Ag₂CdSiSeS₃ (space group Cm, no. 8), neutral Si-site vacancy (V_{Si}), Si-rich / r2SCAN / E_f: 4.77 eV
bytízite (Cu₃SbSe₃), neutral Cu-site vacancy (V_{Cu}), site 4c at 0.21 0.25 0.05, Cu-rich / r2SCAN / E_f: -0.29 eV